Calculated properties

Formula & Space group & Case & Theory & Result \\
\hline
hafnium vanadium sulfide (Hf$_{3}$VS$_{8}$) & P2/m & neutral Hf monovacancy (site 3 of 3), 24-atom cell & PBEsol+DMFT & largest persistent d-electron local moment in the paramagnet 0.257 μ_B; largest equal-time local magnetic moment of any d shell 1.734 μ_B \\
rubidium cobalt fluoride (Rb$_{2}$CoF$_{4}$) & I4/mmm & (001) slab, 20.5 Å film & PBEsol+DMFT & largest persistent d-electron local moment in the paramagnet 2.932 μ_B; largest equal-time local magnetic moment of any d shell 2.943 μ_B \\
nickel(II) oxide (NiO) & P4$_{2}$/mmc & - & PBEsol+DMFT & largest persistent d-electron local moment in the paramagnet 1.804 μ_B; largest equal-time local magnetic moment of any d shell 1.860 μ_B \\
Nb4NiAs & P4/mcc & (101) surface, 3.9 Å film & PBEsol+DMFT & largest persistent d-electron local moment in the paramagnet 0.139 μ_B; largest equal-time local magnetic moment of any d shell 1.769 μ_B; effective mass enhancement 1.175 \\
Mn-Pd-Bi compound MnPd$_{5}$Bi & P4/mmm & - & PBEsol+DMFT & largest persistent d-electron local moment in the paramagnet 4.134 μ_B; largest equal-time local magnetic moment of any d shell 4.207 μ_B \\
manganese cobalt antimonide (MnCoSb) & Fm$\bar{3}$m & Bi incorporated on the Sb sublattice (site 1 of 2), 1 in 8 & PBEsol+DMFT & largest persistent d-electron local moment in the paramagnet 3.764 μ_B; largest equal-time local magnetic moment of any d shell 3.868 μ_B \\
β-MoB2 & R-3m & Ru substituting for Mo, 1 in 8 & PBEsol+DMFT & largest persistent d-electron local moment in the paramagnet 0.078 μ_B; largest equal-time local magnetic moment of any d shell 1.719 μ_B \\
Ge2MnTe4 & R-3m & Sn substituting for Mn, 1 in 4 & PBEsol+DMFT & largest persistent d-electron local moment in the paramagnet 3.658 μ_B; largest equal-time local magnetic moment of any d shell 3.801 μ_B \\